Simulation summary

| formula | case | method | remark | result |
|---|---|---|---|---|
| hydroxylated monoclinic ZrO2(-111), with 4.5 bridging OH per nm² | reaction MoCl5 → MoCl4* + Cl* at a full inhibitor layer of (dimethylamino)trimethylsilane (bound by SiMe3(NMe2) + H* → SiC3H9* + C2H7N; 3.0 per nm²), less one molecule per cell,, 1.33 nm² cell | rev-vdW-DF2//r2SCAN+rVV10 | not checked against measurements; other bonds change too | reaction energy with the products still adsorbed, referenced to the separated reactants -1.57 eV |
| the reaction C2* → 2 C* on Pt(111) | - | r2SCAN+rVV10//rev-vdW-DF2 | not checked against measurements | reaction energy relative to isolated adsorbed species, without coadsorbate interactions -1.44 eV |